[HSE03] Pt6Cu5Sb (Immm): density of states within about 0.4 eV of the Fermi level = 0.307 states/eV per atom
[DFT (r2SCAN)] In8AgCu3Au2 (P1): density of states within about 0.4 eV of the Fermi level = 0.350 states/eV per atom, energy of mixing from AuAg2In4 and AuCu2In4 in the C2/m structure = 8.702 meV/atom